Simulation summary

HSE06 run on tetragonal Ni₅Pd₂Fe (No. 139) finished: theoretical Eg = 0.00 eV